{"formula": "Ti₂TaMoRh₂ intermetallic", "sg": "P4mm, No. 99", "xc": "DFT-HSE06", "volume [Å³/atom]": 15.7}
{"formula": "NpPd2Si2", "sg": "I4/mmm", "xc": "DFT (LDA)", "volume [Å³/atom]": 16.1}
{"formula": "HfAuF₆ (hafnium gold fluoride)", "sg": "Fm3̄m, No. 225", "xc": "DFT-PBEsol", "volume [Å³/atom]": 19.2}
{"formula": "ZnY2GeN4", "sg": "I-42m", "xc": "r2SCANh", "volume [Å³/atom]": 14.7}